Simulation summary

At the PBEsol on r2SCAN+rVV10 geometries level, a free-standing (111) slab of polar orthorhombic (Pca21) HfO$_{2}$ with 5 cation layers (polar axis c, 1×2 cell, with 3 × (OH⁻ added on the positive face and H⁺ added on the negative face) per 90 Å² cell) (remark: not checked against measurements; includes the effect of the field from its faces' net charge) shows a surface excess energy per unit area relative to the parent crystal and gaseous H$_{2}$O at 0 K, averaged over both sides of 0.911 J/m^2, a relative energy ΔE taking the bulk m-phase (P21/c) and isolated H$_{2}$O at 0 K as zero of 315.5 meV per cation and a H$_{2}$O uptake energy of the bare film, normalised to the number of charge pairs placed on its faces (negative if favourable) of -1.909 eV. According to r2SCAN on r2SCAN+rVV10 geometries, a slab model of the orthorhombic Pbcn ZrO$_{2}$ (011) surface (free-standing, 3 cation layers) (indexed on a 5.0 × 5.6 × 5.2 Å cell, bare) (remark: not checked against measurements; the Pbcn crystal isn't quite a minimum; the film left that phase as it relaxed, and what it became depends on the search) has a surface excess energy per unit area relative to the parent crystal, averaged over both sides of 1.422 J/m^2, a total energy relative to the bulk m-phase (P21/c) of 1263.1 meV per cation and an abs(E$_{vac}$(top face) − E$_{vac}$(bottom face)) of 0.00 eV. At the r2SCAN on r2SCAN+rVV10 geometries level, a free-standing (011) slab of polar orthorhombic (Pca21) Hf$_{0.5}$Zr$_{0.5}$O$_{2}$ with 8 cation layers (polar axis c, Hf and Zr in alternate planes, at -1.5% biaxial strain, bare, faces named by its polarization as cut) (remark: not checked against measurements; the film left that phase as it relaxed, and what it became depends on the search) shows a (E$_{slab}$ − N·E$_{bulk}$)/(2A), with E$_{bulk}$ at the same strain as the slab of 1.354 J/m^2, a formation energy from unstrained monoclinic (P21/c) bulk of 463.1 meV per cation and a ΔE$_{vac}$ (P+ surface minus P− surface) of 0.00 eV.